Q: What does rev-vdW-DF2 give for an ultrathin sheet of orthorhombic germanium(II) selenide (4-layer slab)?
A: The average nearest-neighbor distance is 2.570 angstrom, the thickness between the outermost atoms is 19.17 angstrom and the mean interlayer distance is 5.521 angstrom.

Task: estimate the DFT-PBE result for the rock-salt lanthanum monophosphide (001) surface (film 18.1 angstroms in thickness).
Answer: average nearest-neighbor distance 2.975 angstrom, film thickness measured between the outermost atomic centers 15.02 angstrom and shortest interatomic distance d_min 2.927 angstrom

Task: estimate the DFT-PBEsol result for a (10-10) thin film of zinc telluride (t ≈ 7 Å, outermost Te atoms replaced with S).
Answer: average nearest-neighbor distance 2.359 angstrom, thickness between the outermost atoms 4.229 angstrom and d_NN between a substituted site and the rest of the film 2.221 angstrom

Task: estimate the r2SCAN+D3(BJ) result for an ultrathin sheet of YSbI6 (R3) (number of layers: 1).
Answer: average nearest-neighbor distance 3.030 angstrom, thickness between the outermost atoms 3.508 angstrom and a-axis length 7.539 angstrom

Task: estimate the DFT-PBEsol result for the (11-20) surface of HfZrCN (R3m) (8.1 Å film).
Answer: average nearest-neighbor distance 2.182 angstrom, film thickness measured between the outermost atomic centers 6.456 angstrom and shortest interatomic distance d_min 2.113 angstrom

Q: What does DFT-PBEsol give for the α-titanium(II) oxide (010) surface (C2/m) (film 6.2 angstroms in thickness)?
A: The average nearest-neighbor distance is 1.995 angstrom, the film thickness measured between the outermost atomic centers is 4.612 angstrom and the shortest interatomic distance d_min is 1.943 angstrom.

Q: What does DFT-PBEsol give for the MnP-type nickel monogermanide (100) surface (film 5.3 angstroms in thickness)?
A: The average nearest-neighbor distance is 2.330 angstrom, the film thickness measured between the outermost atomic centers is 4.721 angstrom and the shortest interatomic distance d_min is 2.296 angstrom.

Task: estimate the DFT-PBE result for the Li4CdP2 (11-20) surface (R-3m) (film 6.6 angstroms in thickness).
Answer: average nearest-neighbor distance 2.430 angstrom and film thickness measured between the outermost atomic centers 4.639 angstrom

Q: What does DFT-PBE give for the YScN2 (110) surface (P4/mmm) (film 4.7 angstroms in thickness)?
A: The average nearest-neighbor distance is 2.195 angstrom, the film thickness measured between the outermost atomic centers is 2.442 angstrom and the shortest interatomic distance d_min is 2.058 angstrom.

Q: What does DFT-PBE give for the (110) surface of B2 MgAu (Pm-3m) (4.7 Å film)?
A: The average nearest-neighbor distance is 2.800 angstrom, the film thickness measured between the outermost atomic centers is 2.373 angstrom and the shortest interatomic distance d_min is 2.800 angstrom.

Q: What does DFT-PBEsol give for the Ga5P2As3 (100) surface (Imm2) (film 3.9 angstroms in thickness)?
A: The average nearest-neighbor distance is 2.332 angstrom, the film thickness measured between the outermost atomic centers is 2.790 angstrom and the shortest interatomic distance d_min is 2.288 angstrom.

Q: What does DFT-PBE give for the Cr2CO (11-20) surface (P-6m2) (film 5.4 angstroms in thickness) (remark: doubtful)?
A: The average nearest-neighbor distance is 1.932 angstrom, the film thickness measured between the outermost atomic centers is 4.153 angstrom and the shortest interatomic distance d_min is 1.894 angstrom.

Task: estimate the DFT-r2SCAN result for the α-elemental chromium (111) surface (film 6.5 angstroms in thickness).
Answer: average nearest-neighbor distance 2.297 angstrom, film thickness measured between the outermost atomic centers 5.255 angstrom and shortest interatomic distance d_min 2.212 angstrom

Task: estimate the DFT-PBEsol result for the CoCuSi2 (010) surface (Pmc21) (film 17.0 angstroms in thickness).
Answer: average nearest-neighbor distance 2.290 angstrom, film thickness measured between the outermost atomic centers 15.76 angstrom and shortest interatomic distance d_min 2.241 angstrom

Q: What does DFT-PBEsol give for the Sb3N5 (001) surface (Cmcm) (film 5.2 angstroms in thickness)?
A: The average nearest-neighbor distance is 2.012 angstrom, the film thickness measured between the outermost atomic centers is 3.332 angstrom and the shortest interatomic distance d_min is 1.939 angstrom.

Q: What does DFT-PBEsol give for a (001) thin film of scandium monosulphide (t ≈ 8 Å, outermost Sc atoms replaced with Y)?
A: The average nearest-neighbor distance is 2.565 angstrom, the thickness between the outermost atoms is 5.945 angstrom and the d_NN between a substituted site and the rest of the film is 2.535 angstrom.

Task: estimate the DFT-PBEsol result for a (0001) thin film of MgAl2 (~7 Å thick ({111} of the parent cubic lattice), outermost Al replaced by Cd).
Answer: average nearest-neighbor distance 2.960 angstrom, thickness between the outermost atoms 5.436 angstrom and d_NN between a substituted site and the rest of the film 3.211 angstrom

Q: What does DFT-PBEsol give for a (100) slab of titanium(IV) oxide(B) (C2/m) (film 5.8 angstroms in thickness)?
A: The average nearest-neighbor distance is 1.836 angstrom, the film thickness measured between the outermost atomic centers is 4.080 angstrom and the shortest interatomic distance d_min is 1.784 angstrom.

Task: estimate the DFT-PBE result for the NaCrSSe (11-20) surface (R3m) (film 3.7 angstroms in thickness).
Answer: average nearest-neighbor distance 2.466 angstrom, film thickness measured between the outermost atomic centers 2.360 angstrom and shortest interatomic distance d_min 2.275 angstrom

Task: estimate the DFT-PBEsol result for the NiCu2 (100) surface (Immm) (film 6.2 angstroms in thickness).
Answer: average nearest-neighbor distance 2.416 angstrom, film thickness measured between the outermost atomic centers 4.890 angstrom and shortest interatomic distance d_min 2.341 angstrom

Task: estimate the DFT-PBEsol result for the (010) surface of FeB4 (Pnnm) (7.9 Å film) (remark: doubtful).
Answer: average nearest-neighbor distance 1.740 angstrom, film thickness measured between the outermost atomic centers 7.320 angstrom and shortest interatomic distance d_min 1.626 angstrom

Q: What does DFT-PBEsol give for the Li2CrF6 (100) surface (P42/mnm) (film 4.6 angstroms in thickness)?
A: The average nearest-neighbor distance is 1.750 angstrom, the film thickness measured between the outermost atomic centers is 4.324 angstrom and the shortest interatomic distance d_min is 1.702 angstrom.

Task: estimate the DFT-PBE result for a (10-10) slab of greenockite (cadmium monosulfide) (film 3.6 angstroms in thickness).
Answer: average nearest-neighbor distance 2.470 angstrom, film thickness measured between the outermost atomic centers 1.698 angstrom and shortest interatomic distance d_min 2.470 angstrom

Q: What does DFT (LDA) give for the Pb2SSe (010) surface (C2/m) (film 4.2 angstroms in thickness)?
A: The average nearest-neighbor distance is 2.715 angstrom, the film thickness measured between the outermost atomic centers is 2.360 angstrom and the shortest interatomic distance d_min is 2.670 angstrom.

Task: estimate the DFT-PBE result for the HgZnSe2 (11-20) surface (P3m1) (film 6.3 angstroms in thickness).
Answer: average nearest-neighbor distance 2.489 angstrom, film thickness measured between the outermost atomic centers 4.738 angstrom and shortest interatomic distance d_min 2.413 angstrom

Q: What does DFT (LDA) give for the cubic cadmium(II) telluride (110) surface (F-43m) (film 11.4 angstroms in thickness)?
A: The average nearest-neighbor distance is 2.749 angstrom, the film thickness measured between the outermost atomic centers is 9.509 angstrom and the shortest interatomic distance d_min is 2.729 angstrom.

Q: What does DFT-PBEsol give for the (110) surface of chalcopyrite AgInS2 (I-42d) (6.2 Å film)?
A: The average nearest-neighbor distance is 2.426 angstrom, the film thickness measured between the outermost atomic centers is 4.755 angstrom and the shortest interatomic distance d_min is 2.377 angstrom.

Q: What does DFT-PBE give for the In3AsP2 (110) surface (P4mm) (film 5.6 angstroms in thickness) (remark: doubtful: the k-mesh, or the interpolation on it, may be too coarse)?
A: The average nearest-neighbor distance is 2.605 angstrom, the film thickness measured between the outermost atomic centers is 3.395 angstrom and the shortest interatomic distance d_min is 2.375 angstrom.

Q: What does DFT-PBEsol give for the Hf2TiC3 (001) surface (Immm) (film 4.8 angstroms in thickness)?
A: The average nearest-neighbor distance is 2.187 angstrom, the film thickness measured between the outermost atomic centers is 3.016 angstrom and the shortest interatomic distance d_min is 2.178 angstrom.

Task: estimate the DFT-PBEsol result for the Ga3P2As (100) surface (I-4m2) (film 7.8 angstroms in thickness).
Answer: average nearest-neighbor distance 2.350 angstrom, film thickness measured between the outermost atomic centers 6.387 angstrom and shortest interatomic distance d_min 2.320 angstrom

Q: What does DFT-PBEsol give for the Li3LaBi2 (10-10) surface (P-3m1) (film 16.2 angstroms in thickness)?
A: The average nearest-neighbor distance is 2.868 angstrom, the film thickness measured between the outermost atomic centers is 15.15 angstrom and the shortest interatomic distance d_min is 2.696 angstrom.

Q: What does DFT-PBE give for the CrVP2 (010) surface (Imm2) (film 6.3 angstroms in thickness) (remark: doubtful)?
A: The average nearest-neighbor distance is 2.307 angstrom, the film thickness measured between the outermost atomic centers is 4.939 angstrom and the shortest interatomic distance d_min is 2.245 angstrom.